Calculated properties

PBE predicts that a two-dimensional (2D) nanosheet of PbSn3S2Se2 (+4.5% in-plane biaxial strain) has a calculated electronic band gap of 1.50 eV.